{"compound": "tetragonal BeO", "space_group": "P4_2/mnm", "system": "neutral oxygen vacancy (V_O), calculated in a cell of 32 atoms", "method": "DFT (PBEsol)", "mean outward shift of the defect site's first shell of neighbours [Å]": -0.049, "largest shift of a host atom [Å]": 0.064}
{"compound": "InTl2GaSe4", "space_group": "P2/m", "system": "(110) surface, 6.8 Å film", "method": "DFT (PBEsol)", "calculated smallest direct gap [eV]": 1.320}
{"compound": "hexagonal WTaS4", "space_group": "P-6m2", "method": "DFT (PBE)", "density of states within about 0.4 eV of the Fermi level [states/eV per atom]": 0.326}
{"compound": "trigonal HfSe2", "space_group": "P-3m1", "system": "antimony on the selenium site (Sb_Se), doped at 1 in 18, biaxially strained by -1% in the (0001) plane", "method": "r2SCAN+rVV10", "calculated gap between filled and empty levels [eV]": 0.000}
{"compound": "orthorhombic MoB4", "space_group": "Immm", "method": "DFT (PBEsol)", "density of states within about 0.2 eV of the Fermi level [states/eV per atom]": 0.082}
{"compound": "tetragonal Fe2AsI", "space_group": "P4mm", "method": "DFT-LDA", "density of states within about 0.2 eV of the Fermi level [states/eV per atom]": 0.621, "mean Fermi velocity [10⁵ m/s]": 2.980, "spin polarisation near the Fermi level [%]": -10.06, "largest spin moment on one atom [μB]": 2.187}
{"compound": "orthorhombic Ta2AsP", "space_group": "Imm2", "system": "(010) slab, 3.4-Å-thick slab", "method": "PW91", "electron affinity [eV]": 4.74}
{"compound": "rock-salt MgO", "system": "(001) slab, 6.3-Å-thick slab", "method": "GLLB-SC", "calculated band gap [eV]": 7.77, "experimental value": "bulk MgO (Fm-3m): band gap 7.77 eV"}
{"compound": "orthorhombic SiC", "space_group": "Ama2", "system": "(100) slab, 7.2-Å-thick slab", "method": "r2SCAN meta-GGA", "remark": "doubtful: it includes the strain energy of another functional's geometry", "surface energy [J/m²]": 0.63, "experimental value": "SiC (phase not stated): mean surface energy 2.8 J/m² (ceramic)"}
{"compound": "orthorhombic ZnMg7O8", "space_group": "Cmmm", "system": "gold on the magnesium site (Au_Mg) (site 3 of 3), Au doping level: 7.14%", "method": "DFT (PBEsol)", "net spin moment of the cell [μB]": 1, "largest spin moment on one atom [μB]": 0.484}
{"compound": "trigonal NbTiN2", "space_group": "P3m1", "system": "(11-20) slab, 6.4-Å-thick slab", "method": "DFT (PBE)", "surface energy [J/m²]": 1.29}
{"compound": "monoclinic TiHfS2Se2", "space_group": "Pm", "system": "2D sheet, 1-layer-thick film", "method": "PBE+D3(BJ)", "cleavage energy [J/m²]": 0.45}
{"compound": "zinc-blende GaP", "space_group": "F-43m", "system": "(110) slab, 7.7-Å-thick slab", "method": "DFT (PBE)", "surface energy [J/m²]": 0.73, "experimental value": "surface energy 1.9 J/m² (zinc-blende, (110) face)"}
{"compound": "tetragonal NiPtRu2", "space_group": "P4mm", "method": "DFT (PBE)", "remark": "without LO-TO splitting", "top optical phonon [cm⁻¹]": 237}
{"compound": "Sr4HfZrO8", "space_group": "P2/m", "method": "SevenNet-l3i5 (machine-learned potential)", "volume [Å³ per atom]": 15.3}
{"compound": "monoclinic SnHfC2", "space_group": "Cm", "method": "PET-MAD-S 1.6 (machine-learned potential)", "energy of formation [eV per atom]": 0.13}